{"formula": "Sb₂H₈IBr", "sg": "P4mm", "xc": "vdW-DF3-opt1", "E_mix (ref. SbH₄Br and SbH₄I, both P4/nmm) [meV atom⁻¹]": 5.170}